Simulation summary

Crystal, Symmetry, System, Method, Remark, Lattice thermal conductivity at 300 K (1e17 defects/cm³) [W/(m K)], Lattice thermal conductivity at 300 K (1e18 defects/cm³) [W/(m K)], Lattice thermal conductivity at 300 K (1e19 defects/cm³) [W/(m K)], Lattice thermal conductivity at 300 K (1e20 defects/cm³) [W/(m K)], Lattice thermal conductivity at 300 K (1e21 defects/cm³) [W/(m K)]
3C-carborundum, F4̄3m, "interstitial H (Hᵢ), q = -1, without phonon-carrier scattering", PBEsol (partly with r2SCAN force constants) + T-matrix and Boltzmann transport, the same calculation in r2SCAN missed its lab check on dopants that give free carriers; the defect's scattering is probably a little low; may not be converged in the phonon mesh, 482, 478, 446, 323, 168